DFT results

Crystal	System	Functional	Remark	Interlayer spacing between the facing atomic planes [Å]
a bilayer of GaSe-type In2SSe (Se-In-In-S from the bottom) on GaSe-type In2SSe (S-In-In-Se from the bottom) in AbbA BaaB stacking	sites lettered from the bottom, anions in capitals	optB86b-vdW	not checked against measurements; sensitive to the choice of valence shells	3.092